{"formula": "Y5CN4", "sg": "I4/mmm", "xc": "r²SCAN", "root-mean-square band velocity at EF [10⁵ m/s]": 3.84, "intraband plasma frequency for a-axis polarisation [eV]": 2.85, "plasma energy along the b direction [eV]": 2.85, "Drude plasma frequency for E ∥ c [eV]": 1.87}